DFT results

formula & system & method & remark & initial-state O 1s core-level shift (CLS) from the mean O binding energy in the defect-free film [eV] & initial-state O 1s core-level binding energy shift relative to the same atom in the defect-free structure [eV] \\
\hline
amorphous InGaZnO4 (cooled at 270 K/ps) & O atom (bonded to 4 Zn; 2.61 Å from the defect) at an O vacancy holding one H (charge -1; as H on metal; the missing O was bonded to 2 In and 1 Ga; nearest metals Zn at 1.7 Å, In at 2.0 Å, In at 2.5 Å, Zn at 3.0 Å and Ga at 3.5 Å) & r²SCAN & not checked against measurements; a learned potential made the glass; it may ionize in a larger cell; metals trap two of the electrons, and in HSE06 such forms are almost never as stable as charge +1; without the cell's charged background, about 0.2 eV higher per unit of positive charge; with the core hole its sign may differ & 0.25 & 0.40 \\